HSE06 predicts that NiHf₃N (No. 63) has a formation enthalpy of -1.03 eV atom⁻¹.
r2SCAN gives ordered InP₀.₇₅As₀.₂₅ (No. 25) a calculated lowest direct bandgap of 0.748 eV.
r2SCAN predicts that Au₂Mg₂Ca (No. 139) has a phonon contribution to the basal-plane electrical resistivity at room temperature of 9.344 uOhm cm, a ρph(300 K) along c of 8.354 uOhm cm, an EPC constant λ of 0.293 and an electron mean free path (EMFP) at room temperature of 14.30 nm.
PET-OMAD-S (machine-learned potential) gives Al₃CuRu₂ (No. 65) (under 7.5 GPa) (remark: without LO-TO splitting) a highest-frequency Γ mode without LO–TO splitting of 417 cm-1.